First-principles data

Crystal; Symmetry; Method; Result
CoRuTe4; #14; r²SCAN; "relative change in magnetic moment per unit volumetric strain, (dM/M)/(dV/V) 2.67; bulk modulus 84.6 GPa"
C15H18INO; P-1; r2SCAN+rVV10; "per-atom electron population of the occupied N(2p) states 3.3; normalized first moment of the occupied N 2p projected density of states about the VBM -5.40 eV; per-atom electron population of the occupied I(5p) states 4.9; normalized first moment of the occupied I 5p projected density of states about the VBM -1.99 eV"